Computed values

compound	space group	theory	remark	result
CaTi2O4(001) on Au2O3(100)	-	r2SCAN+rVV10	-	shortest interatomic distance across the interface 2.18 Å; interface dipole potential step ΔV -3.92 eV
NaCl(110) on CaBr2(110), coincidence cell 2	-	r2SCAN+rVV10 with HSE06 band edges	-	VBM of NaCl relative to CaBr2 -0.938 eV; CBM of NaCl relative to CaBr2 -0.138 eV
YbSi2(10-11) deposited on cubic ZnS(110)	-	r2SCAN+rVV10 with HSE06 band edges	this method failed a lab check: a barrier's change between two metals on one substrate	Schottky barrier Φn 1.58 eV; Schottky barrier Φp 1.82 eV
W4V4Ti3ScB8C4	Pmm2	r2SCAN	-	K0 279 GPa
NaI(110) on Mg2Si(110)	-	r2SCAN+rVV10	-	ideal work of separation 0.672 J/m^2; shortest interatomic distance across the interface 2.96 Å; interface dipole potential step ΔV -1.30 eV
KBr(100) on Ca2SnO4(010), coincidence cell 3	-	r2SCAN+rVV10 with HSE06 band edges	-	VBM of KBr relative to Ca2SnO4 -0.348 eV; CBM of KBr relative to Ca2SnO4 0.694 eV
perovskite CaSnO3(100) on Ga2AsP(112) [zincblende (110)]	-	r2SCAN+rVV10 with HSE06 band edges	-	VBM of CaSnO3 relative to Ga2AsP -3.74 eV; CBM of CaSnO3 relative to Ga2AsP -1.29 eV
Fm-3m CaF2(110) on Fd-3m Ca2Nb2O7(110)	-	r2SCAN+rVV10	-	ideal work of separation 0.990 J/m^2; shortest interatomic distance across the interface 2.11 Å; interface dipole potential step ΔV -0.907 eV